DFT results

Compound, Symmetry, Case, Method, Result, lab value
rutile HfO2, P42/mnm, -, DFT (PBE), a-axis length 4.860 Å; c 3.224 Å; mass density 9.181 g/cm3; mean nearest-neighbour distance 2.095 Å, "HfO2 (tetragonal, P42/nmc): density 10.01 g/cm³ (high-temperature phase)"
GaAl3P2As2, Pm, "+2% biaxial strain in the (001) plane, other dimensions held", DFT (PBE), static dielectric constant ε_0 12.3, -